Calculated properties

crystal; space group; system; theory; remark; result
m-hafnium(IV) oxide; -; F–Mg defect pair (F_O–Mg_Hf), charge 0, spin 1/2, on the O site with 3 Hf at a mean 2.08 Å, about C1 symmetry, nucleus: O with 3 Hf at 2.04 to 2.18 Å, 2.64 Å from the atom with the most spin; PBEsol on HSE06 geometries; "this charge is never the stable one; the sign means little, as η is near 1"; quadrupole coupling eQVzz/h of ¹⁷O 1.37 MHz
alpha-aluminum(III) oxide; R-3c, rhombohedral; F–Mg defect pair (F_O–Mg_Al), charge -1, spin 1/2, about C1 symmetry, nucleus: O with 4 Al at 1.86 to 1.99 Å, 1.9 Å from the atom with the most spin; r2SCAN on HSE06 geometries; this charge is never the stable one; "quadrupole coupling eQVzz/h of ¹⁷O 2.35 MHz; net spin on the atom (in its Voronoi cell) 0.028 electrons"
monoclinic zirconium(IV) oxide; P21/c, monoclinic; Rh at the Zr position (Rh_Zr), charge -2, spin 1/2, about C1 symmetry, nucleus: O with 3 Zr at 2.08 to 2.16 Å, 2.56 Å from the atom with the most spin; r2SCAN on HSE06 geometries; this charge is never the stable one; "quadrupole coupling eQVzz/h of ¹⁷O -0.61 MHz; net spin on the atom (in its Voronoi cell) 0.038 electrons"